First-principles data

| Formula | Space group | System | Method | Remark | Result |
|---|---|---|---|---|---|
| Na2NiCl4 | Pbam | - | revPBE | - | computed band gap 1.1 eV |
| Cs2AgInBrCl5 | #107 | - | MACE-MPA-0 (machine-learned potential) | - | formation energy -1.5 eV per atom |
| SnGe3O8 | #71 | neutral Ge vacancy defect (VGe) (site 2 of 2), 36-atom host supercell | DFT (LDA) | doubtful: the moment doesn't fit the electron count, so bands are partly filled on this k-mesh | net spin moment of the cell 3.894 μB; largest spin moment on one atom 0.526 μB |
| Al2SeS | #164 | 2D sheet, 1 monolayer | PBEsol+D3 | doubtful | electron affinity 4.0 eV |
| LiYHfZr | #156 | neutral Li antisite on the Zr site (LiZr), supercell size: 36 atoms, reference: pure elements | DFT (PBEsol) | - | formation energy 0.9 eV |
| TiMoSi4(110) surface | #22 | 8.0 Å thin film | DFT (PBEsol) | - | work function 4.1 eV |
| Cs2PdPt2S4 | #12 | - | DFT (LDA) | doubtful: it includes the strain energy of another functional's geometry | formation energy -0.9 eV per atom |
| phenacite-type Ge3N4 | - | neutral Ge vacancy defect (VGe), 28-atom simulation cell, Ge-rich chemical potentials | DFT (LDA) | doubtful: it includes the strain energy of another functional's geometry | formation energy 10.1 eV |